[r2SCAN+rVV10] monolayer H-MoTe2 on a polar monolayer of α-In2Se3-type Ga2S3, 1×1 on 1×1 cells, the polar layer strained to fit, the polar layer's dipole towards H-MoTe2, which lies on its fourfold side (remark: not checked against measurements): VBM energy at K with the top-side vacuum level set to zero = -5.082 eV, VBM weight on layer 1 from the bottom = 0.00 %, VBM weight on layer 2 from the bottom = 100 %, conduction band minimum at K relative to the top vacuum level = -3.888 eV, layer-resolved CBM weight (layer 1, numbered bottom to top) = 0.00 %, layer-resolved CBM weight (layer 2, numbered bottom to top) = 100 %
[rev-vdW-DF2] stack of α-In2Se3-type In2S3 (fourfold side up), α-In2Se3-type In2S3 (fourfold side down) and α-In2Se3-type In2S3 (fourfold side down) (bottom to top) in AcBbA BcCaB CaAbC stacking, registry given bottom first, anions in caps (remark: not checked against measurements; rough, as the gap is nearly or fully closed): VBM relative to the vacuum level above = -7.190 eV, CB edge position vs. top vacuum level = -7.237 eV
[rev-vdW-DF2] AbC BaC structure of the antiparallel (AP) bilayer with PtSe2 above HfS2, site letters run upward, cations lowercase and anions uppercase, layers constrained to equal in-plane lattice constants (remark: not checked against measurements): VBM relative to the vacuum level above = -5.761 eV, CB edge position vs. top vacuum level = -5.417 eV
[r2SCAN+rVV10] 5-layer stack of BN in Ab Ca Bc Ca Ac stacking, registry given bottom first, anions in caps (remark: not checked against measurements): valence band edge vs. the vacuum level above the top surface (at 0.98 of the way along Γ→K) = -6.019 eV, VBM weight on layer 1 from the bottom = 0.00 %, VBM weight on layer 2 from the bottom = 3 %, VBM weight on layer 3 from the bottom = 94 %, VBM weight on layer 4 from the bottom = 3 %, VBM weight on layer 5 from the bottom = 0.00 %
[rev-vdW-DF2 with spin-orbit coupling] 4-layer stack of H-MoTe2 in AbA BcB CbC AcA stacking, registry given bottom first, anions in caps (remark: not checked against measurements): valence-band maximum (VBM) at Γ vs. vacuum above the slab = -4.899 eV, VBM weight on layer 1 from the bottom = 7 %, VBM weight on layer 2 from the bottom = 43 %, VBM weight on layer 3 from the bottom = 43 %, VBM weight on layer 4 from the bottom = 7 %, conduction band minimum at 0.60 of the way along Γ–K relative to the top vacuum level = -4.095 eV
[DFT (LDA)] single-layer H-MoTe2 capped with an antiparallel PtS2 monolayer in the AbA BaC arrangement, site letters run upward, cations lowercase and anions uppercase, layers constrained to equal in-plane lattice constants (remark: not checked against measurements): VBM relative to the vacuum level above = -5.538 eV, CB edge position vs. top vacuum level = -4.827 eV
[rev-vdW-DF2] two-layer SnS2 with antiparallel alignment and atomic planes ordered AbC AcB from bottom to top, εxx = εyy = -2%, atomic planes listed from the bottom, A/B/C for anions and a/b/c for cations (remark: not checked against measurements): VBM relative to the vacuum level above = -6.730 eV, CB edge position vs. top vacuum level = -5.447 eV
[rev-vdW-DF2] 5-layer stack of MoS2 in AbA BcB CbC AcA CaC stacking, registry given bottom first, anions in caps (remark: not checked against measurements): VBM relative to the vacuum level above = -5.493 eV, CB edge position vs. top vacuum level = -4.559 eV
[r2SCAN+rVV10] 4-layer MoSe2 film with an AbA/BcB/AbA/BaB stacking sequence, registry given bottom first, anions in caps (remark: not checked against measurements): valence-band maximum (VBM) at Γ vs. vacuum above the slab = -5.224 eV, VBM weight on layer 1 from the bottom = 12 %, VBM weight on layer 2 from the bottom = 48 %, VBM weight on layer 3 from the bottom = 34 %, VBM weight on layer 4 from the bottom = 6 %, conduction band minimum at 0.56 of the way along Γ–K relative to the top vacuum level = -4.102 eV
[optB86b-vdW] a bilayer of MoSSe (Se-Mo-S from the bottom) on MoSe2 in AbA CbC stacking, sites lettered from the bottom, anions in capitals, strained to a common lattice (remark: not checked against measurements): VBM relative to the vacuum level above = -6.050 eV, CB edge position vs. top vacuum level = -4.784 eV
[HSE06 on r2SCAN+rVV10 geometries] a parallel bilayer of ZrS2 on H-MoTe2 in AbA BcA stacking, sites lettered from the bottom, anions in capitals, strained to a common lattice (remark: not checked against measurements): VBM energy at K with the top-side vacuum level set to zero = -5.388 eV, VBM weight on layer 1 from the bottom = 100 %, VBM weight on layer 2 from the bottom = 0.00 %, conduction band edge at M with respect to the vacuum level above the slab = -5.221 eV, layer-resolved CBM weight (layer 1, numbered bottom to top) = 2 %, layer-resolved CBM weight (layer 2, numbered bottom to top) = 98 %
[r2SCAN+rVV10] H-MoSTe/MoSe2 van der Waals bilayer (AbA BaB, upper layer ordered S-Mo-Te from the interface), site letters run upward, cations lowercase and anions uppercase, layers constrained to equal in-plane lattice constants (remark: not checked against measurements): valence-band maximum (VBM) at Γ vs. vacuum above the slab = -3.897 eV, VBM weight on layer 1 from the bottom = 59 %, VBM weight on layer 2 from the bottom = 41 %, conduction band minimum at 0.56 of the way along Γ–K relative to the top vacuum level = -3.338 eV, layer-resolved CBM weight (layer 1, numbered bottom to top) = 3 %, layer-resolved CBM weight (layer 2, numbered bottom to top) = 97 %